First-principles data

With r2SCAN, we obtain for Ca3AgAu3 (Imm2) an enthalpy of formation of -0.69 eV atom⁻¹.
With r2SCAN, we obtain for Y2Au3InAl4 (P-4m2) an enthalpy of formation of -0.70 eV atom⁻¹.
Calculations on Sr2Al3Ge (R-3m) with r2SCAN yield an enthalpy of formation of -0.35 eV atom⁻¹.
Calculations on Zn3SnS2F6 (P-3m1) with r2SCAN yield an enthalpy of formation of -2.04 eV atom⁻¹.
With r2SCAN, we obtain for La₂MnIr₄Si₃ (#115) an enthalpy of formation of -1.02 eV atom⁻¹.
Calculations on AgCrS₂ (#166) with r2SCAN yield an enthalpy of formation of -0.74 eV atom⁻¹.
Calculations on MgCd₂F₆ (#136) with r2SCAN yield an enthalpy of formation of -2.90 eV atom⁻¹.
With r2SCAN, we obtain for SrIrO3 (Cmcm) an enthalpy of formation of -1.85 eV atom⁻¹.